crystal; symmetry; system; theory; remark; result
alpha-quartz SiO₂; P3₂21; Cr_{Si}, charge -2, spin 2, about C2 symmetry, nucleus: O with 2 Si at 1.59 to 1.64 Å, 4.34 Å from the atom with the most spin, mean of 2 alike; r2SCAN on HSE06 geometries; in a test radical the isotropic part was over 25% off the all-electron value; "isotropic hyperfine parameter a for ¹⁷O -0.92 MHz; ¹⁷O anisotropic HFCC A_aniso (A∥ = A_iso + 2A_aniso) -0.17 MHz"
amorphous form of InGaZnO₄; -; In atom (bonded to 6 O at 2.08 to 2.38 Å), defect-free, melt-quenched sample 2; r2SCAN with semicore states; "such values missed their lab check, which had only other elements; a learned potential made the glass"; ¹¹⁵In NQCC (C_Q) 205 MHz
chlorinated monoclinic HfO2(-111), with 2.3 terminal Cl and 6.9 bridging Cl per nm²; -; recoil ejection of Cl from the surface, kick along the outward normal to the Cl atom, which has 2 Cl-Hf bonds to the surface and lies 0.69 Å below the highest atom, 1.31 nm² cell at 0 K, one trajectory after a recoil of 6.276 eV; r2SCAN molecular dynamics; -; instantaneous restoring force experienced by Cl at time 98.29 fs 0.34 eV/Å
the reaction cymene* + O* → cyclo[C(CH(CH2)(CH3))CHCHC(CH3)CHCH]* + OH* on Ru(10-15); -; cymene: p-cymene; rev-vdW-DF2; this method missed its lab check; activation energy E_a (reference: reactants adsorbed separately) 1.50 eV
Al(CH₃) on Mo(111); -; supercell area of 1.2 nm²; rev-vdW-DF2; not checked against measurements; "ΔE_f per adsorbate at 10.0 nm^-2 vs. Al(s), CH₄(g), H₂(g), mean -0.72 eV; ΔE_f per adsorbate at 10.8 nm^-2 vs. Al(s), CH₄(g), H₂(g), mean -0.59 eV"
bare Si(001)-2×1; -; band of the Ge-P stretch of PH2 bonded to Ge (one mode per cell) at the reacting site after the step PH3(g) → PH2* + H* (at the two atoms of one dimer (bare Ge and bare Ge)), 2.4 nm² surface cell; DFT (PBEsol); the product may have lower forms; average bond length for the stretching mode 2.338 Å
monoclinic Mo₈O₂₃; P2/c; -; rev-vdW-DF2; "not checked against measurements; its phonons are doubtful"; heat of formation at 298 K from solid molybdenum and O₂ gas at 1 bar, with harmonic phonons -2.050 eV/atom
amorphous In-Ga-Zn oxide (In:Ga:Zn = 1:1:4); -; "Ga atom (neighbours O at 1.88, 1.91, 1.92 and 2.04 Å; H at 1.74 Å; nearest metal Zn at 2.90 Å; 1.74 Å from the defect) at an O vacancy holding one H (charge +1; as H on metal; the missing O was bonded to 1 In, 1 Ga and 2 Zn; nearest metals Ga at 1.9 Å, Zn at 2.0 Å, In at 2.5 Å, Zn at 2.6 Å and Zn at 3.3 Å)"; HSE06 ΔSCF on r2SCAN geometries; "not checked against measurements; a learned potential made the glass; without the cell's charged background, about 0.2 eV higher per unit of positive charge"; Ga 2p core-level binding energy shift relative to the Ga average in the defect-free film 0.34 eV